DFT results

[DFT (r2SCAN)] amorphous indium gallium oxide (In:Ga = 1:1 in atomic ratio) with interstitial fluorine, defect charge -1, fluoride anion with Ga–F and In–F bonds of 1.99 and 2.11 Å, respectively (remark: a learned potential made the glass): highest harmonic wavenumber of the defect's atoms, with the host held = 408 cm-1, Bader charge of that F = -0.79 e
[DFT (r2SCAN)] amorphous indium gallium oxide (In:Ga = 1:5 in atomic ratio) with interstitial fluorine, fluoride-type F with two Ga nearest neighbors (1.86, 2.16 Å), defect in the -1 state (remark: a learned potential made the glass): highest harmonic wavenumber of the defect's atoms, with the host held = 485 cm-1, Bader charge of that F = -0.80 e
[DFT (r2SCAN)] O-site F in amorphous Ga-Zn mixed oxide ([Ga]:[Zn] = 5:1), charge -1, as a fluoride ion, with two electrons trapped near it, with F bonded to Ga at 1.99 Å, Ga at 2.02 Å (remark: a learned potential made the glass; the ion has left its site, so it's more like an interstitial near a neutral vacancy): highest harmonic wavenumber of the defect's atoms, with the host held = 399 cm-1, Bader charge of that F = -0.81 e
[DFT (r2SCAN)] amorphous indium zinc oxide (In:Zn = 1:5 in atomic ratio) with interstitial fluorine, defect charge -1, fluoride anion with Zn–F bonds of 2.06 Å, 2.07 Å and 2.08 Å (remark: a learned potential made the glass): highest harmonic wavenumber of the defect's atoms, with the host held = 378 cm-1, Bader charge of that F = -0.81 e
[DFT (r2SCAN)] O-site N in amorphous In-Zn mixed oxide ([In]:[Zn] = 1:2), charge -1, as a nitride ion, with N bonded to Zn at 1.87 Å, Zn at 1.89 Å, Zn at 1.89 Å, Zn at 1.98 Å (remark: a learned potential made the glass; in a larger cell the conduction band may take its electrons): highest harmonic wavenumber of the defect's atoms, with the host held = 699 cm-1, Bader charge of that N = -1.47 e
[DFT (r2SCAN)] nitrogen substituting for oxygen in amorphous InGaZnO4, charge -1, as a nitride ion, with N bonded to Ga at 1.88 Å, Ga at 1.90 Å, Zn at 1.96 Å, In at 2.22 Å (remark: a learned potential made the glass): highest harmonic wavenumber of the defect's atoms, with the host held = 782 cm-1, Bader charge of that N = -1.58 e
[DFT (r2SCAN)] O-site Cl dopant in amorphous InGaZnO (In/Ga/Zn = 1/4/1), charge -1, as a chloride ion, with two electrons trapped near it, with Cl bonded to Ga at 2.50 Å, In at 2.72 Å, Zn at 2.81 Å (remark: a learned potential made the glass): highest harmonic wavenumber of the defect's atoms, with the host held = 230 cm-1, Bader charge of that Cl = -0.68 e
[DFT (r2SCAN)] oxygen interstitial (O_i) in a-In-Ga-Zn-O with In:Ga:Zn = 2:3:1, charge -2, as an oxide ion, with O bonded to Ga at 1.92 Å, Zn at 1.93 Å, In at 2.14 Å (remark: a learned potential made the glass): highest harmonic wavenumber of the defect's atoms, with the host held = 592 cm-1, Bader charge of that O = -1.30 e